First-principles data

compound & case & functional & remark & result \\
\hline
amorphous Ga-Zn oxide (Ga:Zn = 5:1) & O atom (bonded to 2 Ga and 1 Zn at 1.84 to 1.92 Å), defect-free, quenched sample 7 & LAK on r2SCAN geometries & such values missed their lab check; a learned potential made the glass & ¹⁷O quadrupolar coupling constant C_Q 6.10 MHz \\
amorphous Ga-Zn mixed oxide with a molar Ga-to-Zn ratio of 2:1 & O atom (bonded to 3 Ga at 1.85 to 2.08 Å), defect-free, melt-quenched sample 3 & LAK on r2SCAN geometries & such values missed their lab check; a learned potential made the glass & ¹⁷O quadrupolar coupling constant C_Q 5.46 MHz \\
amorphous In-Ga mixed oxide with a molar In-to-Ga ratio of 3:1 & O atom (bonded to 3 In and 1 Ga; 3.32 Å from the defect) at interstitial H (charge +1; as a hydroxyl; nearest metals In at 2.7 Å, In at 2.7 Å, In at 2.8 Å, Ga at 3.1 Å and In at 3.5 Å) & HSE06 on r2SCAN geometries & such values missed their lab check; a learned potential made the glass & ¹⁷O quadrupolar coupling constant C_Q 2.91 MHz \\
amorphous In-Zn mixed oxide with a molar In-to-Zn ratio of 1:2 & O atom (bonded to 1 In and 3 Zn; 2.89 Å from the defect) at interstitial H (charge -1; as a hydroxyl; nearest metals Zn at 2.2 Å, Zn at 2.2 Å, Zn at 2.6 Å, In at 2.7 Å and In at 2.9 Å) & HSE06 on r2SCAN geometries & such values missed their lab check; a learned potential made the glass; it may ionize in a larger cell; metals trap two of the electrons, and in HSE06 such forms are almost never as stable as charge +1 & ¹⁷O quadrupolar coupling constant C_Q -2.50 MHz \\
amorphous In-Zn mixed oxide with a molar In-to-Zn ratio of 1:5 & O atom (bonded to 4 Zn at 1.92 to 2.06 Å), defect-free, melt-quenched sample 6 & r2SCAN with semicore states & such values missed their lab check; a learned potential made the glass; the sign means little, as η is near 1 & ¹⁷O quadrupolar coupling constant C_Q -2.21 MHz \\
In-Ga-Zn oxide (amorphous, 2:1:3 metal atomic ratio) & O atom (bonded to 2 In, 1 Ga and 1 Zn at 1.87 to 2.43 Å), defect-free, melt-quenched sample 6 & LAK on r2SCAN geometries & such values missed their lab check; a learned potential made the glass & ¹⁷O quadrupolar coupling constant C_Q -3.19 MHz \\
amorphous In-Ga-Zn oxide (In:Ga:Zn = 1:2:1) & O atom (bonded to 3 In and 1 Zn; 3.48 Å from the defect) at an O vacancy (charge +2; the missing O was bonded to 1 In and 2 Zn; nearest metals Zn at 2.0 Å, In at 2.0 Å, Zn at 2.1 Å, Ga at 3.5 Å and In at 3.7 Å) & LAK on r2SCAN geometries & such values missed their lab check; a learned potential made the glass; includes a lasting rearrangement of the glass; the sign means little, as η is near 1 & ¹⁷O quadrupolar coupling constant C_Q -2.61 MHz \\
In-Ga-Zn oxide (amorphous, 1:3:2 metal atomic ratio) & O atom (bonded to 1 In, 1 Ga and 2 Zn; 3.91 Å from the defect) at interstitial H (charge -1; as H on metal; nearest metals Zn at 1.8 Å, In at 2.0 Å, Zn at 2.6 Å, Ga at 2.8 Å and Ga at 2.9 Å) & HSE06 on r2SCAN geometries & such values missed their lab check; a learned potential made the glass; usually not the lowest form at this charge & ¹⁷O quadrupolar coupling constant C_Q -3.24 MHz \\
amorphous Ga-Zn mixed oxide with a molar Ga-to-Zn ratio of 1:5 & O atom (bonded to 1 Ga and 3 Zn; 3.10 Å from the defect) at interstitial H (charge -1; as H on metal; nearest metals Zn at 1.7 Å, Zn at 1.7 Å, Ga at 2.9 Å, Zn at 3.2 Å and Zn at 3.2 Å) & DFT-r2SCAN & such values missed their lab check; a learned potential made the glass; usually not the lowest form at this charge & ¹⁷O quadrupolar coupling constant C_Q 0.98 MHz; quadrupolar asymmetry 0.71 \\
amorphous In-Zn oxide (In:Zn = 2:1) & O atom (bonded to 4 In; 3.81 Å from the defect) at interstitial H (charge +1; as a hydroxyl; nearest metals Zn at 2.4 Å, Zn at 2.6 Å, In at 2.7 Å, In at 2.9 Å and In at 2.9 Å) & LAK on r2SCAN geometries & such values missed their lab check; a learned potential made the glass & ¹⁷O quadrupolar coupling constant C_Q 2.55 MHz \\
amorphous In-Ga mixed oxide with a molar In-to-Ga ratio of 1:5 & O atom (bonded to 4 Ga; 2.67 Å from the defect) at interstitial H (charge +1; as a hydroxyl; nearest metals Ga at 2.3 Å, Ga at 2.6 Å, Ga at 2.8 Å, Ga at 2.8 Å and Ga at 2.8 Å) & LAK on r2SCAN geometries & such values missed their lab check; a learned potential made the glass & ¹⁷O quadrupolar coupling constant C_Q 2.14 MHz \\
amorphous In-Ga-Zn oxide (In:Ga:Zn = 10:1:1) & O atom (bonded to 3 In and 1 Zn; to 4 In without the defect; 3.05 Å from the defect) at an O vacancy holding one H (charge -1; as H on metal; the missing O was bonded to 4 In; nearest metals In at 2.0 Å, In at 2.4 Å, Zn at 2.6 Å, In at 2.8 Å and In at 2.8 Å) & HSE06 on r2SCAN geometries & such values missed their lab check; a learned potential made the glass; it may ionize in a larger cell; metals trap two of the electrons, and in HSE06 such forms are almost never as stable as charge +1; includes a lasting rearrangement of the glass & ¹⁷O quadrupolar coupling constant C_Q 3.92 MHz \\